First-principles data

[r2SCAN meta-GGA] Zn₆MgSe₅Te₂ (#160), antimony at the zinc position (site 2 of 6), site fraction 1/18: lattice constant a = 4.102 Å, lattice constant c = 72.48 Å, mean distance from the doped site to its 4 nearest neighbours = 2.993 Å, change in volume per atom = 0.833 %